{"formula": "WH", "sg": "P63/mmc", "xc": "r²SCAN + spin-orbit coupling", "remark": "The undoped crystal's own electrons and holes change the coefficient by 10 μV/K or more up to 10²¹ per cm³ at 300 K, up to 10²¹ at 600 K and up to 10²¹ at 900 K, and the second set's often at heavier doping and lower temperature too. Those values hang on the overlap, and on giving electrons and holes the same relaxation time. r2SCAN can close a real gap", "undoped electrical conductivity over relaxation time along the a axis at 300 K [×10¹⁸ per Ω m s]": 210, "undoped electrical conductivity over relaxation time along the a axis at 600 K [×10¹⁸ per Ω m s]": 220, "undoped electrical conductivity over relaxation time along the a axis at 900 K [×10¹⁸ per Ω m s]": 220, "σc/τ (undoped, 300 K) [×10¹⁸ per Ω m s]": 680, "σc/τ (undoped, 600 K) [×10¹⁸ per Ω m s]": 700, "σc/τ (undoped, 900 K) [×10¹⁸ per Ω m s]": 710}